First-principles data

monoclinic CsPdBr3 (010) surface (space group C2/m, No. 12), 21.4 Å thick layer | DFT-HSE06 | ionization energy 7.1 eV
monoclinic InTaOBr4 (space group C2, No. 5) | rVV10 | average volume per atom 27 A^3/atom
K4AgCl5 (space group I4), (100) surface, 4.8 Å film | DFT-r2SCAN | γ_surf 0.2 J m⁻²
ZnBi2O6 (space group P-31m) | DFT (LDA) | electronic density of states near the Fermi level (within about 0.2 eV) 0.335 states/eV per atom